Relaxed structures from a DFT study of the etch step (*Si)3SiBr + MeOH(g) → (*Si)3Si(OCH3) + HBr(g) (MeOH replacing Br) on Si(111), with one Br on each top Si atom

They can include metastable forms, forms that only their symmetry keeps from distorting, and reference structures, such as a clean host or a free molecule. Many lattices were held, and may come from another functional. Learned potentials proposed many of the starting structures, and made any amorphous part.

A slab (9 Br, 1 C, 13 H, 1 O and 54 Si atoms), relaxed in r2SCAN+rVV10 with the first 27 atoms held:
78
Lattice="11.531 0 0 -5.7655 9.9861 0 0 0 27.5" pbc="T T F"
H 1.922 1.11 6
H 5.765 1.11 6
H 9.609 1.11 6
H 0 4.438 6
H 3.844 4.438 6
H 7.687 4.438 6
H -1.922 7.767 6
H 1.922 7.767 6
H 5.766 7.767 6
Si 1.922 1.11 7.496
Si 5.765 1.11 7.496
Si 9.609 1.11 7.496
Si 0 4.438 7.496
Si 3.844 4.438 7.496
Si 7.687 4.438 7.496
Si -1.922 7.767 7.496
Si 1.922 7.767 7.496
Si 5.766 7.767 7.496
Si 0 0 8.28
Si 3.844 0 8.28
Si 7.687 0 8.28
Si -1.922 3.329 8.28
Si 1.922 3.329 8.28
Si 5.766 3.329 8.28
Si -3.844 6.657 8.28
Si 0 6.657 8.28
Si 3.844 6.657 8.28
Si 0 0 10.625
Si -1.921 3.328 10.626
Si 1.921 3.327 10.627
Si 5.768 3.328 10.628
Si -3.841 6.658 10.628
Si 0 6.659 10.628
Si 3.846 6.658 10.627
Si -1.921 9.983 10.628
Si 1.923 9.985 10.627
Si 0 2.217 11.411
Si 3.845 2.217 11.408
Si 7.69 2.217 11.411
Si -1.92 5.546 11.412
Si 1.923 5.547 11.408
Si 5.769 5.547 11.411
Si -3.844 8.877 11.413
Si 0.002 8.878 11.415
Si 3.846 8.877 11.412
Si 0 2.218 13.763
Si 3.844 2.216 13.761
Si 7.688 2.215 13.764
Si -1.92 5.548 13.765
Si 1.922 5.548 13.761
Si 5.761 5.547 13.766
Si -3.843 8.874 13.766
Si 0.001 8.876 13.768
Si 3.845 8.875 13.765
Si 1.922 1.108 14.528
Si 5.765 1.109 14.532
Si 9.612 1.107 14.532
Si 0.002 4.436 14.53
Si 3.84 4.434 14.527
Si 7.688 4.437 14.519
Si -1.92 7.766 14.534
Si 1.924 7.766 14.531
Si 5.766 7.766 14.533
Br 1.927 1.11 16.751
Br 5.767 1.112 16.757
Br 9.616 1.101 16.755
Br 0.005 4.435 16.753
Br 3.838 4.447 16.75
Br 7.719 4.42 16.751
Br -1.924 7.765 16.758
Br 1.926 7.766 16.753
Br 5.763 7.774 16.762
H 5.86 5.535 18.464
H 5.6 3.346 19.22
O 5.569 5.437 19.378
C 5.997 4.163 19.837
H 7.092 4.081 19.866
H 5.615 4.049 20.852

A slab (9 Br, 1 C, 13 H, 1 O and 54 Si atoms), relaxed in r2SCAN+rVV10 with the first 27 atoms held:
78
Lattice="11.531 0 0 -5.7655 9.9861 0 0 0 27.5" pbc="T T F"
H 1.922 1.11 6
H 5.765 1.11 6
H 9.609 1.11 6
H 0 4.438 6
H 3.844 4.438 6
H 7.687 4.438 6
H -1.922 7.767 6
H 1.922 7.767 6
H 5.766 7.767 6
Si 1.922 1.11 7.496
Si 5.765 1.11 7.496
Si 9.609 1.11 7.496
Si 0 4.438 7.496
Si 3.844 4.438 7.496
Si 7.687 4.438 7.496
Si -1.922 7.767 7.496
Si 1.922 7.767 7.496
Si 5.766 7.767 7.496
Si 0 0 8.28
Si 3.844 0 8.28
Si 7.687 0 8.28
Si -1.922 3.329 8.28
Si 1.922 3.329 8.28
Si 5.766 3.329 8.28
Si -3.844 6.657 8.28
Si 0 6.657 8.28
Si 3.844 6.657 8.28
Si 0.002 0.003 10.627
Si 7.686 0.002 10.627
Si -1.921 3.33 10.628
Si 1.922 3.33 10.625
Si 5.765 3.33 10.624
Si 0.005 6.653 10.634
Si 3.844 6.659 10.627
Si 7.68 6.652 10.633
Si -1.921 9.976 10.621
Si 0.002 2.222 11.414
Si 3.844 2.21 11.384
Si 7.686 2.222 11.41
Si -1.922 5.548 11.417
Si 1.932 5.544 11.425
Si 5.755 5.544 11.428
Si -3.844 8.874 11.412
Si 0.002 8.874 11.413
Si 3.845 8.88 11.407
Si 3.847 2.221 13.722
Si 0.008 2.228 13.769
Si 7.684 2.227 13.764
Si -1.924 5.549 13.775
Si 1.948 5.547 13.787
Si 5.742 5.544 13.79
Si -3.842 8.882 13.767
Si -0.002 8.884 13.768
Si 3.845 8.887 13.759
Si 1.935 1.119 14.519
Si 5.758 1.119 14.522
Si 9.611 1.122 14.521
Si 7.677 4.447 14.529
Si 0.011 4.452 14.523
Si -1.921 7.77 14.535
Si 1.923 7.774 14.517
Si 5.767 7.773 14.517
Si 3.843 4.389 14.603
O 3.835 4.005 16.178
Br 5.746 1.138 16.748
Br 1.935 7.786 16.749
Br 5.768 7.802 16.749
Br 1.964 1.134 16.751
Br 9.595 1.127 16.755
Br 7.639 4.445 16.76
Br 0.046 4.465 16.761
Br -1.918 7.764 16.761
C 3.836 4.62 17.458
H 2.908 5.176 17.613
H 4.691 5.292 17.563
H 3.907 3.816 18.193
H -0.012 2.185 18.553
Br 0.05 2.253 19.977

A slab (9 Br, 1 C, 13 H, 1 O and 54 Si atoms), relaxed in r2SCAN+rVV10 with the first 27 atoms held:
78
Lattice="11.531 0 0 -5.7655 9.9861 0 0 0 27.5" pbc="T T F"
H 1.922 1.11 6
H 5.765 1.11 6
H 9.609 1.11 6
H 0 4.438 6
H 3.844 4.438 6
H 7.687 4.438 6
H -1.922 7.767 6
H 1.922 7.767 6
H 5.766 7.767 6
Si 1.922 1.11 7.496
Si 5.765 1.11 7.496
Si 9.609 1.11 7.496
Si 0 4.438 7.496
Si 3.844 4.438 7.496
Si 7.687 4.438 7.496
Si -1.922 7.767 7.496
Si 1.922 7.767 7.496
Si 5.766 7.767 7.496
Si 0 0 8.28
Si 3.844 0 8.28
Si 7.687 0 8.28
Si -1.922 3.329 8.28
Si 1.922 3.329 8.28
Si 5.766 3.329 8.28
Si -3.844 6.657 8.28
Si 0 6.657 8.28
Si 3.844 6.657 8.28
Si 0.001 0 10.626
Si 7.688 0 10.627
Si -1.922 3.329 10.627
Si 1.922 3.329 10.627
Si 5.767 3.328 10.627
Si -3.843 6.657 10.627
Si 0.001 6.657 10.628
Si 3.845 6.658 10.627
Si -1.921 9.985 10.627
Si 0.001 2.218 11.41
Si 3.845 2.218 11.41
Si 7.689 2.218 11.413
Si -1.921 5.547 11.412
Si 1.924 5.547 11.413
Si 5.767 5.547 11.41
Si -3.843 8.876 11.413
Si 0.002 8.877 11.413
Si 3.845 8.877 11.411
Si 0 2.215 13.764
Si 3.845 2.216 13.763
Si 7.688 2.218 13.767
Si -1.922 5.548 13.765
Si 1.92 5.546 13.768
Si 5.769 5.549 13.764
Si -3.842 8.875 13.767
Si 0 8.876 13.766
Si 3.844 8.874 13.765
Si 1.922 1.108 14.531
Si 5.767 1.108 14.533
Si 9.61 1.107 14.532
Si -0.002 4.433 14.528
Si 3.847 4.437 14.521
Si 7.69 4.437 14.533
Si -1.921 7.766 14.536
Si 1.922 7.766 14.533
Si 5.766 7.766 14.533
Br 1.922 1.114 16.756
Br 5.77 1.106 16.756
Br 9.613 1.113 16.756
Br -0.005 4.449 16.754
Br 3.874 4.42 16.753
Br 7.691 4.44 16.757
Br -1.917 7.767 16.758
Br 1.922 7.78 16.76
Br 5.76 7.763 16.757
H 2.018 5.551 18.44
H 1.714 3.433 19.34
O 1.768 5.528 19.371
H 3.25 4.143 19.906
C 2.159 4.269 19.898
H 1.8 4.229 20.927

A slab (9 Br, 1 C, 13 H, 1 O and 54 Si atoms), relaxed in r2SCAN+rVV10 with the first 27 atoms held:
78
Lattice="11.531 0 0 -5.7655 9.9861 0 0 0 27.5" pbc="T T F"
H 1.922 1.11 6
H 5.765 1.11 6
H 9.609 1.11 6
H 0 4.438 6
H 3.844 4.438 6
H 7.687 4.438 6
H -1.922 7.767 6
H 1.922 7.767 6
H 5.766 7.767 6
Si 1.922 1.11 7.496
Si 5.765 1.11 7.496
Si 9.609 1.11 7.496
Si 0 4.438 7.496
Si 3.844 4.438 7.496
Si 7.687 4.438 7.496
Si -1.922 7.767 7.496
Si 1.922 7.767 7.496
Si 5.766 7.767 7.496
Si 0 0 8.28
Si 3.844 0 8.28
Si 7.687 0 8.28
Si -1.922 3.329 8.28
Si 1.922 3.329 8.28
Si 5.766 3.329 8.28
Si -3.844 6.657 8.28
Si 0 6.657 8.28
Si 3.844 6.657 8.28
Si 0.001 -0.001 10.626
Si 3.845 -0.001 10.627
Si 7.688 -0.001 10.627
Si -1.922 3.328 10.627
Si 1.922 3.328 10.627
Si 5.766 3.327 10.628
Si -3.843 6.656 10.627
Si 0 6.656 10.627
Si 3.844 6.657 10.627
Si 0 2.218 11.41
Si 3.844 2.218 11.413
Si 7.689 2.218 11.411
Si -1.922 5.546 11.412
Si 1.923 5.546 11.41
Si 5.766 5.546 11.411
Si -3.843 8.875 11.41
Si 0.002 8.875 11.41
Si 3.845 8.876 11.411
Si 0.002 2.217 13.764
Si 3.849 2.213 13.768
Si 7.691 2.217 13.764
Si -1.921 5.546 13.767
Si 1.922 5.545 13.764
Si 5.769 5.546 13.765
Si -3.841 8.873 13.764
Si 0.002 8.872 13.763
Si 3.845 8.874 13.765
Si 1.924 1.106 14.528
Si 5.773 1.103 14.531
Si 9.612 1.106 14.531
Si 0.002 4.435 14.53
Si 3.846 4.434 14.523
Si 7.691 4.434 14.533
Si -1.919 7.765 14.534
Si 1.924 7.764 14.531
Si 5.768 7.765 14.53
Br 1.904 1.094 16.758
Br 5.763 1.099 16.755
Br 9.605 1.111 16.756
Br 0.003 4.438 16.754
Br 7.684 4.433 16.759
Br 3.85 4.457 16.755
Br -1.919 7.772 16.756
Br 1.923 7.77 16.755
Br 5.769 7.768 16.754
H 3.779 2.155 18.539
H 5.745 3.17 19.198
O 4.055 1.959 19.442
C 4.899 3.012 19.881
H 4.357 3.96 19.992
H 5.289 2.722 20.858

A slab (9 Br, 1 C, 13 H, 1 O and 54 Si atoms), relaxed in r2SCAN+rVV10 with the first 27 atoms held:
78
Lattice="11.531 0 0 -5.7655 9.9861 0 0 0 27.5" pbc="T T F"
H 1.922 1.11 6
H 5.765 1.11 6
H 9.609 1.11 6
H 0 4.438 6
H 3.844 4.438 6
H 7.687 4.438 6
H -1.922 7.767 6
H 1.922 7.767 6
H 5.766 7.767 6
Si 1.922 1.11 7.496
Si 5.765 1.11 7.496
Si 9.609 1.11 7.496
Si 0 4.438 7.496
Si 3.844 4.438 7.496
Si 7.687 4.438 7.496
Si -1.922 7.767 7.496
Si 1.922 7.767 7.496
Si 5.766 7.767 7.496
Si 0 0 8.28
Si 3.844 0 8.28
Si 7.687 0 8.28
Si -1.922 3.329 8.28
Si 1.922 3.329 8.28
Si 5.766 3.329 8.28
Si -3.844 6.657 8.28
Si 0 6.657 8.28
Si 3.844 6.657 8.28
Si 0 0 10.626
Si 3.845 0 10.627
Si 7.687 0 10.627
Si -1.922 3.329 10.627
Si 1.923 3.329 10.627
Si 5.767 3.329 10.627
Si -3.845 6.657 10.626
Si 0.001 6.658 10.628
Si 3.844 6.658 10.627
Si 0.001 2.219 11.41
Si 3.845 2.22 11.411
Si 7.689 2.218 11.412
Si -1.923 5.548 11.409
Si 1.923 5.547 11.413
Si 5.766 5.547 11.41
Si -3.843 8.876 11.408
Si 0.001 8.877 11.413
Si 3.844 8.877 11.411
Si 0.001 2.216 13.765
Si 3.846 2.219 13.765
Si 7.688 2.218 13.766
Si -1.924 5.549 13.761
Si 1.926 5.549 13.767
Si 5.765 5.548 13.763
Si -3.842 8.874 13.761
Si 0.001 8.877 13.766
Si 3.844 8.877 13.765
Si 1.925 1.106 14.525
Si 5.767 1.109 14.534
Si 9.611 1.11 14.534
Si 0 4.438 14.519
Si 3.845 4.437 14.536
Si 7.687 4.438 14.529
Si -1.92 7.767 14.531
Si 1.923 7.768 14.533
Si 5.767 7.767 14.527
Br -0.035 4.465 16.75
Br 1.941 1.109 16.75
Br 5.767 1.113 16.756
Br 9.619 1.116 16.76
Br 3.852 4.444 16.763
Br 7.678 4.441 16.752
Br -1.925 7.772 16.755
Br 1.928 7.765 16.757
Br 5.767 7.77 16.751
H 1.806 3.431 18.443
H 0.269 1.87 19.214
O 1.89 3.192 19.374
C 0.629 2.714 19.818
H -0.138 3.501 19.811
H 0.762 2.374 20.846

A slab (9 Br, 1 C, 13 H, 1 O and 54 Si atoms), relaxed in r2SCAN+rVV10 with the first 27 atoms held:
78
Lattice="11.531 0 0 -5.7655 9.9861 0 0 0 27.5" pbc="T T F"
H 1.922 1.11 6
H 5.765 1.11 6
H 9.609 1.11 6
H 0 4.438 6
H 3.844 4.438 6
H 7.687 4.438 6
H -1.922 7.767 6
H 1.922 7.767 6
H 5.766 7.767 6
Si 1.922 1.11 7.496
Si 5.765 1.11 7.496
Si 9.609 1.11 7.496
Si 0 4.438 7.496
Si 3.844 4.438 7.496
Si 7.687 4.438 7.496
Si -1.922 7.767 7.496
Si 1.922 7.767 7.496
Si 5.766 7.767 7.496
Si 0 0 8.28
Si 3.844 0 8.28
Si 7.687 0 8.28
Si -1.922 3.329 8.28
Si 1.922 3.329 8.28
Si 5.766 3.329 8.28
Si -3.844 6.657 8.28
Si 0 6.657 8.28
Si 3.844 6.657 8.28
Si 3.844 0 10.627
Si 7.688 0 10.628
Si -1.921 3.328 10.627
Si 1.923 3.328 10.627
Si 5.767 3.329 10.627
Si -3.843 6.658 10.627
Si 0 6.658 10.627
Si 3.845 6.657 10.627
Si -5.764 9.985 10.626
Si 0.001 2.218 11.409
Si 3.845 2.219 11.41
Si 7.688 2.219 11.413
Si -1.922 5.547 11.411
Si 1.923 5.547 11.412
Si 5.767 5.548 11.412
Si -3.842 8.877 11.413
Si 0.001 8.877 11.412
Si 3.846 8.876 11.41
Si 0.001 2.212 13.763
Si 3.846 2.216 13.763
Si 7.688 2.218 13.767
Si -1.923 5.548 13.765
Si 1.928 5.545 13.766
Si 5.769 5.547 13.765
Si -3.843 8.875 13.767
Si 0.001 8.875 13.765
Si 3.846 8.873 13.763
Si 1.925 1.108 14.532
Si 5.767 1.107 14.533
Si 9.609 1.105 14.53
Si 0.002 4.434 14.518
Si 3.85 4.433 14.529
Si 7.689 4.436 14.534
Si -1.92 7.766 14.534
Si 1.923 7.765 14.529
Si 5.767 7.765 14.535
Br 1.922 1.112 16.757
Br 5.765 1.111 16.756
Br 9.606 1.104 16.753
Br -0.021 4.42 16.75
Br 3.85 4.446 16.753
Br 7.686 4.439 16.758
Br -1.917 7.764 16.758
Br 1.926 7.785 16.756
Br 5.762 7.761 16.757
H 1.845 5.597 18.403
H 2 3.464 19.339
O 2.126 5.556 19.326
H 0.534 4.318 19.892
C 1.631 4.347 19.879
H 1.989 4.298 20.908

A slab (8 Br, 1 C, 12 H, 1 O and 54 Si atoms), relaxed in r2SCAN+rVV10 with the first 27 atoms held:
76
Lattice="11.531 0 0 -5.7655 9.9861 0 0 0 27.5" pbc="T T F"
H 1.922 1.11 6
H 5.765 1.11 6
H 9.609 1.11 6
H 0 4.438 6
H 3.844 4.438 6
H 7.687 4.438 6
H -1.922 7.767 6
H 1.922 7.767 6
H 5.766 7.767 6
Si 1.922 1.11 7.496
Si 5.765 1.11 7.496
Si 9.609 1.11 7.496
Si 0 4.438 7.496
Si 3.844 4.438 7.496
Si 7.687 4.438 7.496
Si -1.922 7.767 7.496
Si 1.922 7.767 7.496
Si 5.766 7.767 7.496
Si 0 0 8.28
Si 3.844 0 8.28
Si 7.687 0 8.28
Si -1.922 3.329 8.28
Si 1.922 3.329 8.28
Si 5.766 3.329 8.28
Si -3.844 6.657 8.28
Si 0 6.657 8.28
Si 3.844 6.657 8.28
Si 0.003 0.002 10.625
Si 7.687 0.002 10.627
Si -1.922 3.33 10.628
Si 1.923 3.329 10.624
Si 5.765 3.333 10.626
Si 0.005 6.651 10.633
Si 3.843 6.658 10.627
Si 7.682 6.653 10.633
Si -1.918 9.976 10.62
Si 0.001 2.221 11.41
Si 3.846 2.209 11.385
Si 7.686 2.222 11.412
Si -1.923 5.547 11.418
Si 1.931 5.543 11.423
Si 5.756 5.547 11.429
Si -3.841 8.876 11.409
Si 0.005 8.872 11.413
Si 3.846 8.88 11.407
Si 3.845 2.22 13.722
Si 0.004 2.225 13.763
Si 7.683 2.228 13.766
Si -1.924 5.548 13.775
Si 1.946 5.542 13.782
Si 5.739 5.549 13.793
Si -3.836 8.887 13.762
Si 0.004 8.882 13.77
Si 3.845 8.887 13.759
Si 1.933 1.121 14.521
Si 5.757 1.118 14.521
Si 9.609 1.121 14.525
Si 0.008 4.447 14.522
Si 7.674 4.45 14.529
Si -1.917 7.77 14.53
Si 1.928 7.766 14.517
Si 5.774 7.781 14.513
Si 3.842 4.388 14.598
O 3.84 4.013 16.176
Br 5.75 1.127 16.749
Br 1.95 1.151 16.748
Br 1.965 7.743 16.75
Br 5.805 7.846 16.746
Br 9.601 1.133 16.752
Br 0.029 4.441 16.755
Br 7.613 4.456 16.762
Br -1.906 7.767 16.758
C 3.869 4.654 17.443
H 4.432 5.588 17.405
H 2.846 4.854 17.771
H 4.351 3.963 18.138

A slab (8 Br, 1 C, 12 H, 1 O and 54 Si atoms), relaxed in r2SCAN+rVV10 with the first 27 atoms held:
76
Lattice="11.531 0 0 -5.7655 9.9861 0 0 0 27.5" pbc="T T F"
H 1.922 1.11 6
H 5.765 1.11 6
H 9.609 1.11 6
H 0 4.438 6
H 3.844 4.438 6
H 7.687 4.438 6
H -1.922 7.767 6
H 1.922 7.767 6
H 5.766 7.767 6
Si 1.922 1.11 7.496
Si 5.765 1.11 7.496
Si 9.609 1.11 7.496
Si 0 4.438 7.496
Si 3.844 4.438 7.496
Si 7.687 4.438 7.496
Si -1.922 7.767 7.496
Si 1.922 7.767 7.496
Si 5.766 7.767 7.496
Si 0 0 8.28
Si 3.844 0 8.28
Si 7.687 0 8.28
Si -1.922 3.329 8.28
Si 1.922 3.329 8.28
Si 5.766 3.329 8.28
Si -3.844 6.657 8.28
Si 0 6.657 8.28
Si 3.844 6.657 8.28
Si 3.843 0.007 10.632
Si -1.918 3.329 10.627
Si 1.924 3.328 10.625
Si 5.768 3.327 10.628
Si -0.007 6.664 10.62
Si 3.847 6.655 10.625
Si 7.681 6.654 10.633
Si -5.763 9.985 10.626
Si 1.925 9.984 10.627
Si 0.004 2.218 11.41
Si 3.847 2.228 11.425
Si 7.693 2.217 11.408
Si -1.922 5.548 11.411
Si 5.761 5.539 11.427
Si 1.915 5.553 11.384
Si -3.842 8.876 11.417
Si 0 8.88 11.412
Si 3.848 8.874 11.41
Si 1.925 5.546 13.721
Si 0.01 2.217 13.764
Si 3.855 2.24 13.786
Si 7.699 2.213 13.76
Si -1.911 5.544 13.766
Si 5.754 5.526 13.789
Si -3.84 8.874 13.775
Si 0.009 8.871 13.767
Si 3.851 8.868 13.764
Si 1.939 1.112 14.525
Si 5.773 1.105 14.515
Si 9.623 1.101 14.526
Si 0.018 4.439 14.521
Si 7.699 4.434 14.516
Si -1.915 7.764 14.53
Si 1.93 7.752 14.52
Si 5.772 7.751 14.527
Si 3.803 4.461 14.598
O 3.476 4.65 16.176
Br 5.796 1.108 16.748
Br 0.047 4.439 16.748
Br 7.738 4.42 16.749
Br 1.94 7.732 16.747
Br 1.961 1.144 16.757
Br 9.635 1.092 16.754
Br 5.752 7.711 16.76
Br -1.917 7.771 16.757
C 4.034 4.345 17.444
H 5.049 4.741 17.525
H 4.046 3.265 17.603
H 3.394 4.82 18.19

A slab (8 Br, 1 C, 12 H, 1 O and 54 Si atoms), relaxed in r2SCAN+rVV10 with the first 27 atoms held:
76
Lattice="11.531 0 0 -5.7655 9.9861 0 0 0 27.5" pbc="T T F"
H 1.922 1.11 6
H 5.766 1.11 6
H 9.609 1.11 6
H 0 4.438 6
H 3.844 4.438 6
H 7.687 4.438 6
H -1.922 7.767 6
H 1.922 7.767 6
H 5.766 7.767 6
Si 1.922 1.11 7.496
Si 5.766 1.11 7.496
Si 9.609 1.11 7.496
Si 0 4.438 7.496
Si 3.844 4.438 7.496
Si 7.687 4.438 7.496
Si -1.922 7.767 7.496
Si 1.922 7.767 7.496
Si 5.766 7.767 7.496
Si 0 0 8.28
Si 3.844 0 8.28
Si 7.687 0 8.28
Si -1.922 3.329 8.28
Si 1.922 3.329 8.28
Si 5.766 3.329 8.28
Si -3.844 6.658 8.28
Si 0 6.658 8.28
Si 3.844 6.658 8.28
Si 0.003 0.002 10.626
Si 7.687 0.002 10.627
Si -1.921 3.33 10.628
Si 1.924 3.331 10.625
Si 5.766 3.33 10.625
Si 0.007 6.652 10.633
Si 3.845 6.659 10.628
Si 7.683 6.651 10.633
Si -1.921 9.975 10.62
Si 0.003 2.221 11.41
Si 3.845 2.207 11.383
Si 7.688 2.221 11.411
Si -1.92 5.547 11.418
Si 1.934 5.545 11.426
Si 5.758 5.545 11.427
Si -3.843 8.873 11.412
Si 0.003 8.873 11.412
Si 3.846 8.88 11.408
Si 3.845 2.218 13.719
Si 0.006 2.225 13.764
Si 7.685 2.226 13.765
Si -1.921 5.548 13.776
Si 1.949 5.544 13.788
Si 5.743 5.545 13.789
Si -3.84 8.884 13.767
Si 0.001 8.883 13.768
Si 3.845 8.887 13.762
Si 1.933 1.12 14.522
Si 5.758 1.119 14.521
Si 9.611 1.121 14.527
Si 0.013 4.447 14.524
Si 7.679 4.447 14.527
Si -1.92 7.77 14.532
Si 1.924 7.772 14.518
Si 5.769 7.774 14.518
Si 3.847 4.385 14.596
O 3.846 3.998 16.172
Br 1.949 1.139 16.749
Br 5.749 1.134 16.748
Br 9.612 1.138 16.754
Br 0.051 4.445 16.757
Br 7.635 4.447 16.76
Br -1.918 7.765 16.76
Br 1.935 7.794 16.751
Br 5.767 7.803 16.752
C 3.844 4.628 17.444
H 2.929 5.208 17.581
H 4.714 5.279 17.553
H 3.888 3.831 18.19

A slab (8 Br, 1 C, 12 H, 1 O and 54 Si atoms), relaxed in r2SCAN+rVV10 with the first 27 atoms held:
76
Lattice="11.531 0 0 -5.7655 9.9861 0 0 0 27.5" pbc="T T F"
H 1.922 1.11 6
H 5.765 1.11 6
H 9.609 1.11 6
H 0 4.438 6
H 3.844 4.438 6
H 7.687 4.438 6
H -1.922 7.767 6
H 1.922 7.767 6
H 5.766 7.767 6
Si 1.922 1.11 7.496
Si 5.765 1.11 7.496
Si 9.609 1.11 7.496
Si 0 4.438 7.496
Si 3.844 4.438 7.496
Si 7.687 4.438 7.496
Si -1.922 7.767 7.496
Si 1.922 7.767 7.496
Si 5.766 7.767 7.496
Si 0 0 8.28
Si 3.844 0 8.28
Si 7.687 0 8.28
Si -1.922 3.329 8.28
Si 1.922 3.329 8.28
Si 5.766 3.329 8.28
Si -3.844 6.657 8.28
Si 0 6.657 8.28
Si 3.844 6.657 8.28
Si 0.003 0.002 10.626
Si 7.687 0.002 10.627
Si -1.921 3.33 10.628
Si 1.924 3.33 10.625
Si 5.766 3.33 10.625
Si 0.007 6.652 10.633
Si 3.845 6.658 10.628
Si 7.683 6.652 10.633
Si -1.92 9.975 10.62
Si 0.002 2.221 11.41
Si 3.845 2.208 11.383
Si 7.688 2.221 11.411
Si -1.921 5.547 11.417
Si 1.934 5.544 11.425
Si 5.758 5.545 11.426
Si -3.843 8.874 11.411
Si 0.004 8.873 11.411
Si 3.846 8.88 11.407
Si 3.845 2.22 13.72
Si 0.006 2.226 13.764
Si 7.685 2.226 13.765
Si -1.921 5.549 13.775
Si 1.949 5.544 13.786
Si 5.744 5.546 13.788
Si -3.839 8.885 13.765
Si 0.002 8.884 13.766
Si 3.846 8.887 13.76
Si 1.934 1.121 14.521
Si 5.758 1.12 14.52
Si 9.611 1.121 14.526
Si 0.012 4.448 14.524
Si 7.679 4.448 14.526
Si -1.919 7.771 14.53
Si 1.925 7.772 14.516
Si 5.77 7.775 14.515
Si 3.846 4.388 14.596
O 3.846 4.003 16.172
Br 1.948 1.14 16.749
Br 5.748 1.133 16.748
Br 1.938 7.785 16.749
Br 5.771 7.806 16.749
Br 9.61 1.133 16.753
Br 0.049 4.444 16.757
Br 7.635 4.446 16.759
Br -1.917 7.765 16.757
C 3.844 4.628 17.446
H 4.693 5.308 17.544
H 2.912 5.177 17.598
H 3.925 3.831 18.187
